binary-encounter-Bethe (BEB) theory on G0W0 levels//ωB97X-D3(BJ) run on gaseous Al(NMe2)2, name: bis(dimethylamido)aluminium (remark: not checked against measurements) finished: total electron-impact ionization cross section at 8 eV = 0.0718 Å², total electron-impact ionization cross section at 10 eV = 0.927 Å², total electron-impact ionization cross section at 12 eV = 1.94 Å², total electron-impact ionization cross section at 15 eV = 4.02 Å², total electron-impact ionization cross section at 20 eV = 8.64 Å², total electron-impact ionization cross section at 30 eV = 15.1 Å²
binary-encounter-Bethe (BEB) theory on G0W0 levels//ωB97X-D3(BJ) run on gaseous Nb(NtBu)H2, name: (tert-butylimido)dihydridoniobium (remark: not checked against measurements) finished: total electron-impact ionization cross section at 8 eV = 0.0893 Å², total electron-impact ionization cross section at 10 eV = 0.440 Å², total electron-impact ionization cross section at 12 eV = 1.63 Å², total electron-impact ionization cross section at 15 eV = 4.31 Å², total electron-impact ionization cross section at 20 eV = 9.19 Å², total electron-impact ionization cross section at 30 eV = 15.5 Å²
binary-encounter-Bethe (BEB) theory on G0W0 levels//ωB97X-D3(BJ) run on gaseous InMe2(NiPr2), name: (diisopropylamido)dimethylindium (remark: not checked against measurements) finished: total electron-impact ionization cross section at 8 eV = 0.0926 Å², total electron-impact ionization cross section at 10 eV = 0.644 Å², total electron-impact ionization cross section at 12 eV = 1.65 Å², total electron-impact ionization cross section at 15 eV = 4.91 Å², total electron-impact ionization cross section at 20 eV = 12.1 Å², total electron-impact ionization cross section at 30 eV = 22.2 Å²
binary-encounter-Bethe (BEB) theory on G0W0 levels//ωB97X-D3(BJ) run on gaseous TaCl(NMe2), name: chloro(dimethylamido)tantalum (remark: not checked against measurements; a ground state's spin is unsure; spin-contaminated) finished: total electron-impact ionization cross section at 8 eV = 0.606 Å², total electron-impact ionization cross section at 10 eV = 1.70 Å², total electron-impact ionization cross section at 12 eV = 2.89 Å², total electron-impact ionization cross section at 15 eV = 5.27 Å², total electron-impact ionization cross section at 20 eV = 9.24 Å², total electron-impact ionization cross section at 30 eV = 14.4 Å²
binary-encounter-Bethe (BEB) theory on G0W0 levels//ωB97X-D3(BJ) run on gaseous ZrCp(NMe2)3, name: (cyclopentadienyl)tris(dimethylamido)zirconium (remark: not checked against measurements) finished: total electron-impact ionization cross section at 8 eV = 0.163 Å², total electron-impact ionization cross section at 10 eV = 1.76 Å², total electron-impact ionization cross section at 12 eV = 3.96 Å², total electron-impact ionization cross section at 15 eV = 8.54 Å², total electron-impact ionization cross section at 20 eV = 18.2 Å², total electron-impact ionization cross section at 30 eV = 31.8 Å²
binary-encounter-Bethe (BEB) theory on G0W0 levels//ωB97X-D3(BJ) run on gaseous Y(MeCp)3, name: tris(methylcyclopentadienyl)yttrium (remark: not checked against measurements) finished: total electron-impact ionization cross section at 8 eV = 0.266 Å², total electron-impact ionization cross section at 10 eV = 2.48 Å², total electron-impact ionization cross section at 12 eV = 4.99 Å², total electron-impact ionization cross section at 15 eV = 10.8 Å², total electron-impact ionization cross section at 20 eV = 21.8 Å², total electron-impact ionization cross section at 30 eV = 37.1 Å²
binary-encounter-Bethe (BEB) theory on G0W0 levels//ωB97X-D3(BJ) run on gaseous aniline (remark: not checked against measurements) finished: total electron-impact ionization cross section at 8 eV = 0.00519 Å², total electron-impact ionization cross section at 10 eV = 0.568 Å², total electron-impact ionization cross section at 12 eV = 1.39 Å², total electron-impact ionization cross section at 15 eV = 3.20 Å², total electron-impact ionization cross section at 20 eV = 6.71 Å², total electron-impact ionization cross section at 30 eV = 12.0 Å²
binary-encounter-Bethe (BEB) theory on G0W0 levels//ωB97X-D3(BJ) run on gaseous Mo(PhEt)(CO), name: carbonyl(ethylbenzene)molybdenum (remark: not checked against measurements) finished: total electron-impact ionization cross section at 8 eV = 1.16 Å², total electron-impact ionization cross section at 10 eV = 2.79 Å², total electron-impact ionization cross section at 12 eV = 4.63 Å², total electron-impact ionization cross section at 15 eV = 8.18 Å², total electron-impact ionization cross section at 20 eV = 14.8 Å², total electron-impact ionization cross section at 30 eV = 23.8 Å²
binary-encounter-Bethe (BEB) theory on G0W0 levels//ωB97X-D3(BJ) run on gaseous Ru(Me-amd)(CO), name: carbonyl(N,N'-dimethylacetamidinato)ruthenium (remark: not checked against measurements) finished: total electron-impact ionization cross section at 8 eV = 0.273 Å², total electron-impact ionization cross section at 10 eV = 1.55 Å², total electron-impact ionization cross section at 12 eV = 3.12 Å², total electron-impact ionization cross section at 15 eV = 5.81 Å², total electron-impact ionization cross section at 20 eV = 11.4 Å², total electron-impact ionization cross section at 30 eV = 19.2 Å²
binary-encounter-Bethe (BEB) theory on G0W0 levels//ωB97X-D3(BJ) run on gaseous Li(MeCp), name: (methylcyclopentadienyl)lithium (remark: not checked against measurements) finished: total electron-impact ionization cross section at 8 eV = 0.0763 Å², total electron-impact ionization cross section at 10 eV = 1.10 Å², total electron-impact ionization cross section at 12 eV = 2.04 Å², total electron-impact ionization cross section at 15 eV = 4.29 Å², total electron-impact ionization cross section at 20 eV = 8.17 Å², total electron-impact ionization cross section at 30 eV = 13.4 Å²
binary-encounter-Bethe (BEB) theory on G0W0 levels//ωB97X-D3(BJ) run on gaseous Mo(NMe2)2, name: bis(dimethylamido)molybdenum (remark: not checked against measurements) finished: total electron-impact ionization cross section at 8 eV = 0.288 Å², total electron-impact ionization cross section at 10 eV = 1.66 Å², total electron-impact ionization cross section at 12 eV = 3.21 Å², total electron-impact ionization cross section at 15 eV = 5.92 Å², total electron-impact ionization cross section at 20 eV = 11.3 Å², total electron-impact ionization cross section at 30 eV = 18.4 Å²
binary-encounter-Bethe (BEB) theory on G0W0 levels//ωB97X-D3(BJ) run on gaseous W(CO)4(NMe3), name: tetracarbonyl(trimethylamine)tungsten (remark: not checked against measurements) finished: total electron-impact ionization cross section at 8 eV = 0.465 Å², total electron-impact ionization cross section at 10 eV = 1.84 Å², total electron-impact ionization cross section at 12 eV = 3.09 Å², total electron-impact ionization cross section at 15 eV = 5.19 Å², total electron-impact ionization cross section at 20 eV = 11.2 Å², total electron-impact ionization cross section at 30 eV = 20.4 Å²
binary-encounter-Bethe (BEB) theory on G0W0 levels//ωB97X-D3(BJ) run on gaseous Hf(OEt)2, name: diethoxohafnium (remark: not checked against measurements) finished: total electron-impact ionization cross section at 8 eV = 0.948 Å², total electron-impact ionization cross section at 10 eV = 1.98 Å², total electron-impact ionization cross section at 12 eV = 3.12 Å², total electron-impact ionization cross section at 15 eV = 5.31 Å², total electron-impact ionization cross section at 20 eV = 9.64 Å², total electron-impact ionization cross section at 30 eV = 15.6 Å²
binary-encounter-Bethe (BEB) theory on G0W0 levels//ωB97X-D3(BJ) run on gaseous Fe(PF3), name: (trifluorophosphine)iron (remark: not checked against measurements; a ground state's spin is unsure) finished: total electron-impact ionization cross section at 8 eV = 0.389 Å², total electron-impact ionization cross section at 10 eV = 1.00 Å², total electron-impact ionization cross section at 12 eV = 1.64 Å², total electron-impact ionization cross section at 15 eV = 2.52 Å², total electron-impact ionization cross section at 20 eV = 4.05 Å², total electron-impact ionization cross section at 30 eV = 6.84 Å²
binary-encounter-Bethe (BEB) theory on G0W0 levels//ωB97X-D3(BJ) run on gaseous In(EtCp)Me, name: (ethylcyclopentadienyl)(methyl)indium (remark: not checked against measurements) finished: total electron-impact ionization cross section at 8 eV = 0.287 Å², total electron-impact ionization cross section at 10 eV = 1.38 Å², total electron-impact ionization cross section at 12 eV = 2.73 Å², total electron-impact ionization cross section at 15 eV = 5.74 Å², total electron-impact ionization cross section at 20 eV = 11.4 Å², total electron-impact ionization cross section at 30 eV = 19.5 Å²
binary-encounter-Bethe (BEB) theory on Hartree-Fock orbitals with an ωB97M-V threshold run on gaseous Cr(CO)4(PMe3), name: tetracarbonyl(trimethylphosphine)chromium (remark: not checked against measurements; its ionization threshold is unsure) finished: total electron-impact ionization cross section at 8 eV = 0.126 Å², total electron-impact ionization cross section at 10 eV = 0.684 Å², total electron-impact ionization cross section at 12 eV = 1.42 Å², total electron-impact ionization cross section at 15 eV = 2.75 Å², total electron-impact ionization cross section at 20 eV = 7.02 Å², total electron-impact ionization cross section at 30 eV = 15.1 Å²
binary-encounter-Bethe (BEB) theory on G0W0 levels//ωB97X-D3(BJ) run on gaseous Si(NC4H8), name: (pyrrolidino)silicon (remark: not checked against measurements) finished: total electron-impact ionization cross section at 8 eV = 0.415 Å², total electron-impact ionization cross section at 10 eV = 1.02 Å², total electron-impact ionization cross section at 12 eV = 1.97 Å², total electron-impact ionization cross section at 15 eV = 3.99 Å², total electron-impact ionization cross section at 20 eV = 7.71 Å², total electron-impact ionization cross section at 30 eV = 12.9 Å²
binary-encounter-Bethe (BEB) theory on G0W0 levels//ωB97X-D3(BJ) run on gaseous CoCp(CO)(N2), name: carbonyl(cyclopentadienyl)(dinitrogen)cobalt (remark: not checked against measurements; a ground state's spin is unsure) finished: total electron-impact ionization cross section at 8 eV = 0.182 Å², total electron-impact ionization cross section at 10 eV = 0.806 Å², total electron-impact ionization cross section at 12 eV = 1.70 Å², total electron-impact ionization cross section at 15 eV = 3.30 Å², total electron-impact ionization cross section at 20 eV = 7.23 Å², total electron-impact ionization cross section at 30 eV = 13.8 Å²
binary-encounter-Bethe (BEB) theory on G0W0 levels//ωB97X-D3(BJ) run on gaseous Ru(PhEt), name: (ethylbenzene)ruthenium (remark: not checked against measurements) finished: total electron-impact ionization cross section at 8 eV = 1.17 Å², total electron-impact ionization cross section at 10 eV = 2.92 Å², total electron-impact ionization cross section at 12 eV = 4.87 Å², total electron-impact ionization cross section at 15 eV = 8.47 Å², total electron-impact ionization cross section at 20 eV = 14.6 Å², total electron-impact ionization cross section at 30 eV = 22.9 Å²
binary-encounter-Bethe (BEB) theory on G0W0 levels//ωB97X-D3(BJ) run on gaseous ZrF(OH)2, name: fluorodihydroxozirconium (remark: not checked against measurements) finished: total electron-impact ionization cross section at 8 eV = 0.198 Å², total electron-impact ionization cross section at 10 eV = 0.544 Å², total electron-impact ionization cross section at 12 eV = 0.830 Å², total electron-impact ionization cross section at 15 eV = 1.84 Å², total electron-impact ionization cross section at 20 eV = 3.84 Å², total electron-impact ionization cross section at 30 eV = 6.60 Å²
binary-encounter-Bethe (BEB) theory on G0W0 levels//ωB97X-D3(BJ) run on gaseous Hf(OH)2, name: dihydroxohafnium (remark: not checked against measurements) finished: total electron-impact ionization cross section at 8 eV = 0.621 Å², total electron-impact ionization cross section at 10 eV = 1.56 Å², total electron-impact ionization cross section at 12 eV = 2.30 Å², total electron-impact ionization cross section at 15 eV = 3.70 Å², total electron-impact ionization cross section at 20 eV = 5.66 Å², total electron-impact ionization cross section at 30 eV = 7.95 Å²
binary-encounter-Bethe (BEB) theory on G0W0 levels//ωB97X-D3(BJ) run on gaseous Hf(NMe2)(OMe), name: (dimethylamido)(methoxo)hafnium (remark: not checked against measurements) finished: total electron-impact ionization cross section at 8 eV = 1.12 Å², total electron-impact ionization cross section at 10 eV = 2.39 Å², total electron-impact ionization cross section at 12 eV = 3.72 Å², total electron-impact ionization cross section at 15 eV = 5.85 Å², total electron-impact ionization cross section at 20 eV = 9.86 Å², total electron-impact ionization cross section at 30 eV = 15.2 Å²
binary-encounter-Bethe (BEB) theory on G0W0 levels//ωB97X-D3(BJ) run on gaseous Al(iPr)Cl, name: chloro(isopropyl)aluminium (remark: not checked against measurements) finished: total electron-impact ionization cross section at 8 eV = 0.0215 Å², total electron-impact ionization cross section at 10 eV = 0.356 Å², total electron-impact ionization cross section at 12 eV = 0.937 Å², total electron-impact ionization cross section at 15 eV = 2.94 Å², total electron-impact ionization cross section at 20 eV = 6.80 Å², total electron-impact ionization cross section at 30 eV = 11.9 Å²
binary-encounter-Bethe (BEB) theory on G0W0 levels//ωB97X-D3(BJ) run on gaseous Ru(NMe2)3, name: tris(dimethylamido)ruthenium (remark: not checked against measurements) finished: total electron-impact ionization cross section at 8 eV = 0.362 Å², total electron-impact ionization cross section at 10 eV = 2.09 Å², total electron-impact ionization cross section at 12 eV = 3.90 Å², total electron-impact ionization cross section at 15 eV = 7.52 Å², total electron-impact ionization cross section at 20 eV = 15.1 Å², total electron-impact ionization cross section at 30 eV = 25.4 Å²